Q: What does r²SCAN give for a dilute Cd solute in Nb2B3 in #63?
A: The solution energy of Cd relative to its pure element is 2.74 eV, the Cd solution enthalpy at saturation is 2.74 eV and the ΔV_rel(Cd) is 2.6 Å3.